{"formula": "clean (111) surface of palladium", "case": "surface Pd atom (bonded to 9 Pd, and to C of the adsorbate; 0.2 Å above the adsorbate-free surface's top heavy atom) beside intact adsorbed pyridine, at a coverage of 0.95/nm²", "xc": "RPBE ΔSCF on r2SCAN+rVV10 geometries", "remark": "its lab check passed, but had no case like this", "Pd 3d5/2 core-level binding energy (CLBE, Fermi-level reference, aligned to one measured peak) [eV]": 335.36, "ΔEB(Pd 3d5/2) relative to the substrate line [eV]": 0.28}